Simulation summary

## W2TaN3 in #187, F substituting for N (F_N) (next to 6 W), site fraction 1/12
PET-MAD-S 1.6 (machine-learned potential) results
energy of substitution: 0.82 eV